Computed values

| compound | case | functional | remark | result |
|---|---|---|---|---|
| Ga on Nb's site in amorphous Ni60Nb40 | mean over sites | RPBE on r2SCAN geometries | not checked against measurements; a learned potential made the glass; only 1 site gave a value; sites were chosen for an easy hop of the host's atom | defect-pair binding energy with a neighbouring V_Nb (positive: attractive, negative: repulsive) -0.11 eV; jump barrier into an adjacent niobium vacancy 0.27 eV |
| substitutional Zn on the Nb site in amorphous NbN | averaged over the different sites | PBEsol on r2SCAN geometries | not checked against measurements; a learned potential made the glass; only 1 site gave a value; sites were chosen for an easy hop of the host's atom | defect-pair binding energy with a neighbouring V_Nb (positive: attractive, negative: repulsive) 0.04 eV; jump barrier into an adjacent niobium vacancy 0.12 eV; difference in vacancy-mediated diffusion activation energy from Nb self-diffusion, taken as barrier difference less vacancy binding energy -2.02 eV |
| substitutional Be on the Nb site in amorphous NbN | averaged over the different sites | RPBE on r2SCAN geometries | not checked against measurements; a learned potential made the glass; some hops differ from the host atom's; only 1 site gave a value; sites were chosen for an easy hop of the host's atom | defect-pair binding energy with a neighbouring V_Nb (positive: attractive, negative: repulsive) -0.48 eV; difference in vacancy-mediated diffusion activation energy from Nb self-diffusion, taken as barrier difference less vacancy binding energy -1.16 eV |